Computed values

Ga-site vacancy close to the Al₂SiO₅/GaN(0001) interface, 1.5 Å inside GaN from its N-polar (0001̄) interface with Al₂SiO₅ (interface 2), bonded to 4 N; HSE06 hybrid DFT (remark: one site in one model; a metastable level; the defect moves or rebonds away from this site; this method missed its lab check; includes rebonding); vertical charge transition level above the GaN VBM (charge +1 → 0): 3.52 eV; Franck-Condon shift in the final state of the +1 → 0 charge transition: 1.23 eV; vertical charge transition level above the GaN VBM (charge 0 → +1): 0.21 eV; Franck-Condon shift in the final state of the 0 → +1 charge transition: 2.08 eV; offset ΔQ of the potential energy minima in the configuration coordinate diagram, +1/0: 15.5 amu^½ Å